Computed values

| compound | case | theory | remark | ⁶⁷Zn quadrupolar coupling constant C_Q [MHz] |
|---|---|---|---|---|
| InGaZnO4 in the amorphous phase | Zn atom (bonded to 4 O at 1.92 to 2.13 Å), defect-free, quenched sample 8 | r2SCAN with semicore states | such values missed their lab check; a learned potential made the glass | 32.0 |